Simulation summary

[rVV10] AsP3 [Pm, #6], freestanding sheet, 3L (remark: doubtful): cleavage energy = 0.41 J/m²
[r2SCANh] titanium tin sulfide TiSn3S8 [P3m1, #156]: calculated widest gap near the Fermi level = 1.410 eV, calculated gap between filled and empty levels = 1.410 eV
[r2SCAN+rVV10] wolframite-type scandium tantalate, chromium-for-scandium substitution, 1/4 substitution: substitution energy = 4.09 eV
[PBEsol+U] platinum nickel lead oxide PtNiPb2O6 [R3, #146], iron-for-lead substitution (site 2 of 2), 1/6 substitution (remark: not the ground state): density of states within about 0.4 eV of the Fermi level = 0.229 states/eV per atom, spin polarisation near the Fermi level = -6.90 %, net spin moment of the cell = 10.42 μB, largest spin moment on one atom = 4.288 μB
[LDA] thallium indium fluoride TlInF3 [C2/m, #12], (010)-oriented surface, d_slab = 4.4 Å: calculated band gap = 3.08 eV
[r2SCAN+D3(BJ)] niobium molybdenum vanadium sulfide Nb2MoVS8 [Imm2, #44], phosphorus-for-sulfur substitution (site 1 of 4), 1/16 substitution: density of states within about 0.4 eV of the Fermi level = 0.585 states/eV per atom
[TM] Mg2TiPd9 intermetallic [P4/mmm, #123], neutral titanium-on-palladium antisite (site 1 of 4), 48-atom supercell, elemental reference states (remark: doubtful: it includes the strain energy of another functional's geometry): defect formation energy = -0.58 eV
[SevenNet-0 (machine-learned potential)] KBrF4 [I4/mcm], neutral K vacancy, 24-atom cell, from the pure elements (remark: doubtful: it relaxed to a cell whose proportions differ from the given one's by over 8%): defect formation energy = 5.17 eV
[r²SCAN] silver chromium titanium sulfide AgCrTiS4 [P2/m, #10], magnesium-for-silver substitution (site 1 of 2), 1/4 substitution (remark: doubtful: the moment doesn't fit the electron count, so bands are partly filled on this k-mesh): net spin moment of the cell = 11.56 μB, largest spin moment on one atom = 2.841 μB
[PBEsol] BaLaCuO4 [I4mm], Zn substituting for Cu, 1 in 5: substitution energy = -1.05 eV
[r²SCAN] Ga5AlP4As2 [Cm, #8] (remark: doubtful): mean electron mass = 0.34 electron masses
[r²SCAN] MgTiZn2 intermetallic [Fm-3m, #225], (110)-oriented surface, d_slab = 4.5 Å: work function = 3.82 eV
[WC] RhZn7 intermetallic [Fm-3m, #225], neutral zinc-on-rhodium antisite, Zn-rich case, periodic cell with 32 atoms (remark: doubtful: it includes the strain energy of another functional's geometry): defect formation energy = 0.07 eV
[PBEsol] Ga2Al3BSb2As4 [Cm]: energy of mixing from Ga2Al3BAs6 and Ga2Al3BSb6 in the Cm structure = 43.47 meV/atom
[MS-PBEl] calcium palladium antimonide Ca2Pd3Sb2 [C2/m, #12], (100)-oriented surface, d_slab = 14.9 Å: calculated band gap = 0.00 eV
[PBEsol] Rh6CoNiAl8 intermetallic [I4/mmm, #139]: density of states within about 0.4 eV of the Fermi level = 0.380 states/eV per atom, energy of mixing from Rh3CoAl4 and Rh3NiAl4 in the P4/mmm structure = 2.326 meV/atom
[r²SCAN] Mg4YPt5 intermetallic [P4/mmm, #123], neutral platinum-on-magnesium antisite (10-fold site), 40 atoms per supercell: mean outward shift of the defect site's first shell of neighbours = -0.010 Å, largest shift of a host atom = 0.232 Å
[PBEsol+DMFT] Al4TiGeO10 [Amm2, #38]: largest lasting moment of a d shell in the paramagnet = 0.059 μB, largest instantaneous moment of a d shell = 1.171 μB
[HSE06] strontium nickel germanide Sr2NiGe2 [C2/m, #12], (010)-oriented surface, d_slab = 8.6 Å: density of states within about 0.2 eV of the Fermi level = 0.399 states/eV per atom
[PBEsol+SOC] CoCuSn4 intermetallic [P4/mmm, #123], (101)-oriented surface, d_slab = 3.6 Å: calculated band gap = 0.00 eV
[r²SCAN] TiWRu3Co3 intermetallic [P4mm, #99], hafnium-for-titanium substitution, 1/4 substitution: lattice constant a = 3.713 Å, lattice constant c = 7.444 Å, mean distance from the doped site to its 12 nearest neighbours = 2.715 Å, change in volume per atom = 1.129 %
[r2SCAN+SOC] zirconium tantalum telluride Zr3TaTe8 [R-3m, #166]: density of states within about 0.4 eV of the Fermi level = 0.415 states/eV per atom
[LDA] In2Ga4PSb5 [P3m1, #156], neutral antimony-site vacancy (site 5 of 5), 48 atoms per supercell (remark: doubtful): net spin moment of the cell = 0.000 μB, largest spin moment on one atom = 0.000 μB
[HSE06] Ir2P3N [P21]: mean distance from N to its nearest neighbour = 1.715 Å, mean distance from P to its nearest neighbour = 1.981 Å